* CH3OH* → CH3O* + H* on Mo(321) precovered with 7.2 Cl/nm², supercell area of 1.11 nm²: rev-vdW-DF2 (remark: this method missed its lab check on clean surfaces' barriers) E_TS − E_IS, with the adsorbed reactant as initial state 0.28 eV, activation barrier for the back reaction starting from separately adsorbed products 1.50 eV, ΔΔE_TS (covered − clean, each vs. gas phase) 0.05 eV
* cyclo[CH2CH2CH2CH2CH2CH2CH2CH]_ads → cyclo[CH2CH2CH2CH2CH2CH2CHCH]_ads + H_ads at the rhodium (100) surface: rev-vdW-DF2 (remark: this method missed its lab check) E_TS − E_IS, with the adsorbed reactant as initial state 0.21 eV
* Al(N(CH3)2)F2* → AlF2* + N(CH3)2* on RuAl(110) (mixed Al/Ru termination): r2SCAN+rVV10//rev-vdW-DF2 (remark: the same calculation in rev-vdW-DF2 missed its lab check; the slab's lower magnetic state isn't used; the top lies below the separated reactants or products) E_TS − E_IS, with the adsorbed reactant as initial state 0.46 eV, apparent activation energy relative to the gas-phase reactant -2.15 eV
* dissociation of adsorbed Ir(cod)(Cp) into adsorbed Ir(cyclo[CCH2CH2CHCHCH2CH2CH])(Cp) and adsorbed H on Ir(211), cod: 1,5-cyclooctadiene: r2SCAN+rVV10//rev-vdW-DF2 (remark: the same calculation in rev-vdW-DF2 missed its lab check; an adsorbate's ring lies on the surface, and has nearly left its metal; the barrier may be far too high, as the path may not begin at the reactant's lowest pose) E_TS − E_IS, with the adsorbed reactant as initial state 1.11 eV
* reaction Ru(cymene)(tmm)* → Ru(cyclo[C(C(CH3)2)CHCHC(CH3)CHCH])(tmm)* + H* on Ru(0001) precovered with 7.5 CO per nm², 1.59 nm² cell, cymene: p-cymene, tmm: trimethylenemethane: optB88-vdW//rev-vdW-DF2 (remark: the same calculation in rev-vdW-DF2 missed its lab check on clean surfaces' barriers; the barrier may be far too high, as the path may not begin at the reactant's lowest pose) E_TS − E_IS, with the adsorbed reactant as initial state 1.10 eV, ΔΔE_TS (covered − clean, each vs. gas phase) 0.71 eV
* the reaction SiClI* → SiCl* + I* on Co/Si-terminated CoSi2(110): optB88-vdW//rev-vdW-DF2 (remark: the same calculation in rev-vdW-DF2 missed its lab check) E_TS − E_IS, with the adsorbed reactant as initial state 0.22 eV
* the reaction ScCp2Cl* → ScCpCl* + (Cp)* on Al/Sc-terminated Al3Sc(111) precovered with 2.5 (Cp) per nm², 2.03 nm² cell: r2SCAN+rVV10//rev-vdW-DF2 (remark: the same calculation in rev-vdW-DF2 missed its lab check on clean surfaces' barriers; an adsorbed state may be short-lived; the path may rise further; a lower path may have been missed; only an estimate, as no saddle converged; DFT didn't follow the whole path) E_TS − E_IS, with the adsorbed reactant as initial state 1.41 eV
* dissociation of adsorbed AlH(CH3)2 into Al(CH3)2* and H* on the Al/Ni-terminated (110) surface of NiAl at a Cp precoverage of 3.7 nm⁻², supercell area of 1.64 nm²: optB88-vdW//rev-vdW-DF2 (remark: the same calculation in rev-vdW-DF2 missed its lab check on clean surfaces' barriers; the layer rearranges into a higher form than its reference, and a lower one may exist) E_TS − E_IS, with the adsorbed reactant as initial state 0.32 eV
* the reaction SiCl4* → SiCl3* + Cl* on Ni/Si-terminated NiSi(111) precovered with 1.3 iPr-amd per nm², 1.54 nm² cell, iPr-amd: N,N'-diisopropylacetamidinate: rev-vdW-DF2 (remark: this method missed its lab check on clean surfaces' barriers; DFT didn't follow the whole path) E_TS − E_IS, with the adsorbed reactant as initial state 0.51 eV, apparent activation energy relative to the gas-phase reactant 0.04 eV
* reaction Zr(N(CH3)2)3(Cp)* → Zr(cyclo[CCHCHCHCH])(N(CH3)2)3* + H* on Al-terminated D023-ZrAl3(110): optB88-vdW//rev-vdW-DF2 (remark: the same calculation in rev-vdW-DF2 missed its lab check) E_TS − E_IS, with the adsorbed reactant as initial state 1.09 eV, apparent activation energy relative to the gas-phase reactant -0.65 eV
* Br transfer from adsorbed SiBr3Cl to the Mo/Si-terminated tetragonal MoSi2(110) surface to give SiBr2Cl* and Br*: rev-vdW-DF2 (remark: this method missed its lab check; the barrier may be too low, as DFT didn't follow the whole path) E_TS − E_IS, with the adsorbed reactant as initial state 0.24 eV, apparent activation energy relative to the gas-phase reactant -2.23 eV
* reaction Cu(dmap)2* → Cu(dmap)* + dmap* on Al-terminated θ-CuAl2(001) precovered with 10.9 O per nm², 1.83 nm² cell, dmap: 1-dimethylamino-2-propoxide: RPBE//rev-vdW-DF2 (remark: the surface itself rearranges; the layer rearranges into a higher form than its reference, and a lower one may exist; an adsorbed state may be short-lived; it may split as it lands; the layer has a lower arrangement that the search missed) E_TS − E_IS, with the adsorbed reactant as initial state 0.75 eV
* surface reaction SiH3Cl_ad → SiH2Cl_ad + H_ad on Si-terminated WSi2(112) (tetragonal phase) in the presence of 16.9 coadsorbed F per nm², supercell area of 1.24 nm²: r2SCAN+rVV10//rev-vdW-DF2 (remark: the same calculation in rev-vdW-DF2 missed its lab check on clean surfaces' barriers; the surface itself rearranges; the layer has a lower arrangement that the search missed; the barrier may be too high, as the path starts above the reactants' lowest state; the layer rearranges into a higher form than its reference, and a lower one may exist; may include a further rebuilding of the surface) E_TS − E_IS, with the adsorbed reactant as initial state 2.43 eV
* cyclo[C(CH3)CH2CH2CH2CH]_ads → cyclo[C(CH3)CH2CH2CHCH]_ads + H_ads at the Hf/N-terminated HfN(100) surface: rev-vdW-DF2 (remark: this method missed its lab check) E_TS − E_IS, with the adsorbed reactant as initial state 0.82 eV, apparent activation energy relative to the gas-phase reactant -0.20 eV